Calculated properties

gaseous tris(N,N'-diisopropylformamidinato)indium (In(iPr-fmd)3), C atom (bonded to H, N and 2 C; one of 6 alike), molecule in isolation by r2SCAN ΔSCF on r2SCAN+rVV10 geometries (remark: its lab check passed, but lacked some of these elements) -> C 1s core ionization energy (vacuum-level reference, calibrated using one measured peak) 290.88 eV, C 1s BE shift from C with 4 bonded H neighbors in CH4 vapor 0.04 eV, ΔBE_initial(C 1s) vs. C bonded to 4 H in CH4(g) 1.36 eV, screening term in ΔE_B(C 1s) relative to C bound to 4 H in CH4(g) -1.32 eV
Si0.5Ge0.5(100)-(2×1) with one H per dimer atom, etch step (*Si)SiF3 + HF(g) + H2O(g) → *SiH + H2O(g) + SiF4(g) (HF breaking the last Si-Si back bond, with H2O as the proton's relay; once the site has reacted with 2 HF), site with one Si initially bonded to three F (1.58, 1.59, 1.59 Å) and one Si (2.33 Å), cell area 1.22 nm² by r2SCAN+rVV10 (remark: one random arrangement of the alloy) -> difference in zero-point energy between the transition state and the adsorbed state (TS minus adsorbed) 0.01 eV, zero-point energy correction to the transition-state energy, relative to the separated reactants 0.17 eV, zero-point correction to the co-adsorption energy of both molecules before reaction 0.16 eV, difference in zero-point vibrational energy between the separated products and the separated reactants 0.02 eV